We ran r2SCAN meta-GGA on tetragonal NbW4Mo5 (P4/mmm, No. 123) (under uniaxial strain of -1% in the [001] direction) and found that its a is 3.180 Å, its cell length c is 15.72 Å, its volumetric mass density is 13.66 g/cm³, its average nearest-neighbor distance ⟨dNN⟩ is 2.736 Å, its shortest W nearest-neighbour distance is 2.728 Å and its maximum distance from W to its first-shell neighbors is 2.746 Å.

When tetragonal Pd20AgAu3 (I4/mmm, No. 139) (under uniaxial strain of +2.4% in the [110] direction) is calculated with r2SCAN meta-GGA, the a is 5.597 Å, the cell length c is 23.57 Å, the volumetric mass density is 12.72 g/cm³, the average nearest-neighbor distance ⟨dNN⟩ is 2.742 Å, the shortest Ag nearest-neighbour distance is 2.799 Å and the maximum distance from Ag to its first-shell neighbors is 2.872 Å.